Computed values

Task: estimate the PET-OMat-S (machine-learned potential) result for lead at the cobalt position in D019 MoCo₃ (substituted fraction x = 1/18).
Answer: substitution energy 3.11 eV

Q: What does SCAN+rVV10 give for iridium at the silver position in chalcopyrite AgInSe₂ (substituted fraction x = 1/8) (remark: doubtful: it includes the strain energy of another functional's geometry)?
A: The substitution energy is 2.76 eV.

Q: What does r2SCAN meta-GGA give for Ru₄IrRh₃Co₆ intermetallic in Pm?
A: The density of states within about 0.4 eV of the Fermi level is 1.024 states/eV per atom, the spin polarisation near the Fermi level is -33.44 % and the largest spin moment on one atom is 2.047 μB.

Q: What does r2SCAN meta-GGA give for the (100) facet of niobium silicide Nb₂Si in I4/mcm (d_slab = 12.3 Å)?
A: The mean distance to the nearest neighbour is 2.601 Å, the distance between the film's outermost nuclei is 10.61 Å and the shortest distance between two atoms is 2.557 Å.

Q: What does DFT (PBEsol) give for a neutral arsenic vacancy in Ba₂Mn₂As₂O in C2/m (28 atoms per supercell) (remark: doubtful: the moment doesn't fit the electron count, so bands are partly filled on this k-mesh)?
A: The net spin moment of the cell is 0.536 μB and the largest spin moment on one atom is 3.328 μB.

Task: estimate the HSE06 hybrid DFT result for the (11-20) facet of Hf₄GaGeC₂ in P-6m2 (d_slab = 6.5 Å).
Answer: density of states within about 0.2 eV of the Fermi level 0.474 states/eV per atom

Q: What does HSE06 hybrid DFT give for the (100) facet of K₂MgGeS₄ in C2 (d_slab = 7.1 Å)?
A: The calculated smallest direct gap is 3.918 eV.

Q: What does HSE06 hybrid DFT give for Ga substituting for B (site 2 of 2) in AlB2P3 in P63mc (1 in 16)?
A: The calculated widest gap near the Fermi level is 0.915 eV and the calculated gap between filled and empty levels is 0.915 eV.